PBEsol predicts that Be-doped wurtzite ZnO with Be on 25% of cation sites (film orientation (0001), 0% biaxial strain, single quasi-random Zn36Be12O48 supercell, lowest unconstrained path located for switching 48 formula units) (remark: not checked against measurements) has a switching barrier of 46.9 meV per formula unit.
r2SCAN on HSE06 geometries gives a nearest-neighbor Mg_Al–V_Al pair in AlN (charge -1, spin 3/2, about Cs symmetry, nucleus: Al with 4 N at 1.83 to 1.90 Å, 3.88 Å from the atom with the most spin, mean of 2 alike) a quadrupole coupling eQVzz/h of ²⁷Al of -6.42 MHz and a net spin on the atom (in its Voronoi cell) of 0.001 electrons.
r2SCAN+rVV10 with HSE06 band edges predicts that interstitial Mo in Al2SbAs (P-4m2) (an ordered alloy, with the pure elements as reservoirs) (remark: a lower state may be missing; not checked against measurements) has a formation energy with Fermi level in mid gap of 2.36 eV and a most stable charge with Fermi level in mid gap of 1 e.
HSE06 on r2SCAN geometries gives a Ga atom (bonded to 4 O; 3.87 Å from the defect) at interstitial H (charge -1; as a hydroxyl; nearest metals Ga at 2.4 Å, Zn at 2.7 Å, Ga at 2.7 Å, Ga at 3.0 Å and Zn at 3.1 Å) in amorphous Ga-Zn oxide (Ga:Zn = 2:1) (remark: such values missed their lab check; a learned potential made the glass; metals trap two of the electrons) a quadrupole coupling C_Q of ⁷¹Ga of 14.5 MHz.
PBEsol gives the band of the Mo-O stretch of O bonded to Mo and Si (mixed with the Si-O stretch of O bonded to Mo and Si; one mode per cell) at the reacting site before the step O-MoCl4* + H2S → O-MoCl3(SH)* + HCl (earlier: MoCl5 binds at O-H and loses Cl as HCl) on hydroxylated α-cristobalite SiO2(101) (single silanols, 4.9 OH/nm²) (cell covering 1.6 square nanometres) (remark: not checked against measurements) an infrared intensity (per cell, field normal to the surface) of 410 km/mol.
HSE06 on r2SCAN+rVV10 geometries gives 2H-WS2 (space group P63/mmc) with Ti replacing 4.17% of the W atoms (7.7×10²⁰ cm⁻³) (ordered uncharged dopants in a bulk layered crystal, r2SCAN+rVV10-optimized lattice of the undoped material, spin-orbit effects ignored) (remark: not checked against measurements) a computed band gap of the undoped host of 1.576 eV and a computed gap between the doped cell's filled and empty bands (at the sampled k-points) of 0.281 eV.
PBEsol predicts that monolayer In2Se2Te in the α-In2Se3 structure with atomic sequence Se–In–Te–In–Se from bottom to top (uniform switching path, fixed lattice constants) (remark: not checked against measurements; rough, as the gap is nearly or fully closed; the gap closes away from the polar form, so it's sensitive to the k-mesh) has a switching barrier of 9.75 meV per 5-atom cell.
r2SCAN with HSE06 band edges predicts that the Fe_i defect in tetragonal MgF2 (remark: a lower state may be missing; a further charge may be stable) has a highest stable charge of 3 e.
r2SCAN predicts that an In atom (bonded to 5 O and 1 H; to 5 O without the defect; 1.93 Å from the defect) at an O vacancy holding two H (charge 0; as two H on metals; the missing O was bonded to 3 In; nearest metals In at 1.9 Å, In at 2.3 Å, In at 2.4 Å, Zn at 3.2 Å and Zn at 3.3 Å) in amorphous In-Zn-O with In:Zn = 1:1 (remark: such values missed their lab check, which had only other elements; a learned potential made the glass; includes a lasting rearrangement of the glass) has a quadrupole coupling C_Q of ¹¹⁵In of 218 MHz and a field-gradient asymmetry η of 0.74.
r2SCAN with HSE06 band edges predicts that the Si_Ti defect in rhombohedral BaTiO3 (remark: a further charge may be stable) has an only stable charge of 0.00 e.
r2SCAN+rVV10 gives a free-standing (001) film of 8 cation layers cut from polar orthorhombic (Pca21) ZrO2 (polar axis c, 1×2 cell, with 1 × (O²⁻ added on the positive face and O²⁻ taken off on the negative face) per 53 Å² cell) (remark: not checked against measurements) a change from the bulk in the spacing between cation layers 1 and 2 (counted from the polarization's positive face) of 1.2 %, a change from the bulk in the spacing between cation layers 2 and 3 (counted from the polarization's positive face) of -1.2 %, a change from the bulk in the spacing between cation layers 5 and 6 (counted from the polarization's positive face) of -0.1 % and a change from the bulk in the spacing between cation layers 6 and 7 (counted from the polarization's positive face) of 0.5 %.
HSE06 on r2SCAN geometries gives MgZnO2 (Pmc21) with Ge replacing 6.25% of the Mg atoms, i.e. 1.3×10²¹ Ge atoms per cm³ (long-range-ordered alloy, regularly spaced neutral dopants, constrained to the pristine r2SCAN cell, no SO coupling) (remark: not checked against measurements; the conduction band edge is ill-defined) a shift on doping of the lowest level into which the conduction band edge splits of -2.112 eV, a spectral weight of the lowest level into which the conduction band edge splits of 21 %, a shift on doping of the second-lowest level into which the conduction band edge splits of 0.407 eV and a spectral weight of the second-lowest level into which the conduction band edge splits of 76 %.
r2SCAN on HSE06 geometries gives Ni on Sn's site in rutile SnO2 (P42/mnm) (charge -2, spin 1, about D2h symmetry) a net spin on all the Ni atoms of 1.71 electrons, a net spin on all the O atoms of 0.27 electrons and a net spin on all the Sn atoms of 0.02 electrons.
r2SCAN+rVV10//rev-vdW-DF2 gives H2 adsorbed on Ru(10-15) precovered with 2.4 PhEt per nm² (1.69 nm² cell, PhEt: ethylbenzene) (remark: the same calculation in rev-vdW-DF2 missed its lab check on clean surfaces; an adsorbed state may be short-lived; it may split as it lands) an adsorption energy (negative if bound) of -0.07 eV.
r2SCAN+rVV10 gives an N atom (bonded to 2 C and Si, and to Hf of the surface) of intact adsorbed SiH3(NEt2) on hydroxylated m-HfO2(-111) with terminal and bridging OH coverages of 2.3 and 2.3 nm⁻² (surface coverage 0.76 nm⁻²) a bond length N-C of 1.49 Å, a bond length N-Si of 1.86 Å, a bond length N-Hf (to the surface) of 2.55 Å and a height above the adsorbate-free surface's top heavy atom of 0.7 Å.
rev-vdW-DF2 gives CHNC/RuAl(110) with mixed Al/Ru termination (remark: this method missed its lab check) a formation energy (against CH4(g), NH3(g) and H2(g)) of 3.32 eV.
r2SCAN gives an O atom (bonded to 2 In, 1 Ga and 1 Zn; 3.91 Å from the defect) at interstitial H (charge -1; as H on metal; nearest metals Zn at 1.7 Å, Zn at 1.7 Å, In at 3.2 Å, In at 3.2 Å and Zn at 3.5 Å) in a-In–Ga–Zn–O with cation ratio In:Ga:Zn = 2:1:2 (remark: such values missed their lab check; a learned potential made the glass; usually not the lowest form at this charge) a quadrupole coupling C_Q of ¹⁷O of -3.66 MHz and a field-gradient asymmetry η of 0.58.
PBEsol on rescaled r2SCAN geometries gives a free-standing (100) slab, 1.7 nm thick, of AuAl2 (Fm-3m) (11 atomic planes, top and bottom surfaces terminated by aluminum) a density of states at the Fermi level of 0.442 states/(eV atom).
rev-vdW-DF2 predicts that the reaction H2* + I* → HI* + H* on Al/Cu-terminated θ-CuAl2(101) (remark: not checked against measurements) has a reaction energy (each species adsorbed separately) of 1.23 eV.
r2SCAN+rVV10 on rev-vdW-DF2 geometries gives an ordered monolayer of the thiol C10H5F17S (R-SH → RS* + ½ H2, R = 1H,1H,2H,2H-perfluorodecyl) on clean Rh(111) (remark: this kind of calculation missed its lab check) a packing density with the lowest energy per molecule (out of 2.3, 2.68 and 3.22) of 3.22 molecules/nm².
rev-vdW-DF2 predicts that solid Bi(C7H14NS2)3 (C7H14NS2 has SMILES CCCCN(CC)C(=S)[S-]) (molecular crystal, space group P-1, 2 formula units per primitive cell) (remark: this method missed its lab check on differences between like compounds; this functional's sublimation energies depend on the pseudopotentials) has a sublimation enthalpy at 298 K of 257.4 kJ/mol.
RPBE//rev-vdW-DF2 gives SiH2CH3 adsorbed at Co/Si-terminated CoSi(100) with 1.3 nm⁻² of pre-adsorbed iPr-amd (1.56 nm² cell, iPr-amd: N,N'-diisopropylacetamidinate) (remark: the same calculation in rev-vdW-DF2 missed its lab check on clean surfaces) a formation energy (against CH4(g), SiH4(g) and H2(g)) of -0.02 eV.
PBEsol on HSE06 geometries gives a nearest-neighbor Cd_Ga–Mn_Ga pair in GaN (charge 0, spin 3/2, about Cs symmetry, nucleus: Ga with 4 N at 1.94 to 1.95 Å, 3.22 Å from the atom with the most spin, mean of 2 alike) a quadrupole coupling eQVzz/h of ⁶⁹Ga of 4.19 MHz and a net spin on the atom (in its Voronoi cell) of 0.017 electrons.
ωB97X-D3(BJ) predicts that the first-order saddle point on the gas-phase protolysis pathway from WO(CH3O)3Cl + CH3OH to WO(CH3O)4 + HCl (along the singlet reaction coordinate) has a magnitude of the imaginary frequency of 168 cm-1 and a total Hirshfeld charge on the first reactant's atoms of -0.01 e.
PBEsol on r2SCAN geometries gives an extra Mo atom in amorphous Al3O3N (charge +4, Fermi level at mid-gap, mean over cells' lowest sites) (remark: not checked against measurements; a learned potential made the glass; the glass settled further in some cells) a solution energy (against bulk Mo) of 4.86 eV and a solution energy (against a free Mo atom) of -2.26 eV.
harmonic transition-state theory on rev-vdW-DF2 predicts that the surface reaction Hf(HCl)(NH)Cl3_ads → Hf(NH)Cl3_ads + HCl_ads at the Hf/N-terminated (100) surface of HfN (remark: this method missed its lab check on barriers; freeing the products takes more than this barrier; only an estimate, as no saddle converged; a reactant or product has no intact minimum) has a log10 of the forward rate constant in s⁻¹ (200 °C) of 9.7, a log10 of the forward rate constant in s⁻¹ (300 °C) of 10.1 and a log10 of the forward rate constant in s⁻¹ (400 °C) of 10.5.
rev-vdW-DF2 predicts that the reaction Al(acac)(CH3)* → Al(acac)* + CH3* on Al/Cu-terminated η2-CuAl(001) (axes b < c < a) (acac: acetylacetonate) (remark: the barrier may be too low, as DFT didn't follow the whole path; a much lower path may exist) has a Al-C distance in the transition state (breaking bond) of 2.72 Å, a magnitude of the transition state's imaginary frequency (rigid slab) of 75 cm-1, a net Bader charge on the adsorbate in the transition state of -0.77 e and a zero-point correction to the forward barrier of -0.03 eV.
r2SCAN on r2SCAN+rVV10 geometries predicts that a Zr atom (in C9H24N3Zr; bonded to 3 N, and to N of the surface) of the adsorbed product of the step Zr(NEtMe)4 → Zr(NEtMe)3* + NEtMe* on clean TiN(100) (surface coverage 0.86 nm⁻²) (remark: the product may have lower forms) has a Bader charge of Zr (ground state) of 2.10 e, a Bader charge of Zr (with the core hole, counting its charge) of 1.75 e and an adsorbate's gain of Bader electrons with the core hole (which overstates the charge transfer) of 1.18.
r2SCAN predicts that oxygen at a coherent Σ3 (111)[1-10] twin boundary in face-centered cubic iridium (sitting substitutionally on Ir positions, solute excess counted as 3.12 solute atoms per nm²) has a shortest O-Ir distance of 1.98 Å, a Bader charge of the O solute of -0.85 e and an expansion normal to the boundary, relative to the clean one of -0.03 Å.
PBEsol predicts that one Cl adatom on a single-layer h-BN sheet (remark: not checked against measurements) has an adsorption energy from the free atom (negative if bound) of -0.672 eV.
CCSD(T)//ωB97X-D3(BJ) predicts that the gas-phase ion-pair formation e⁻ + MoCpH(CO) → MoH(CO)⁺ + Cp⁻ + e⁻ (remark: not checked against measurements; some of this molecule's thresholds have a large triples correction) has a thermochemical threshold energy at 0 K of 9.49 eV.
LAK on r2SCAN geometries predicts that an O atom (bonded to 4 In at 2.20 to 2.31 Å) in amorphous In2O3 (undefected host, quenched structure no. 6) (remark: such values missed their lab check; a learned potential made the glass) has a quadrupole coupling C_Q of ¹⁷O of 1.86 MHz.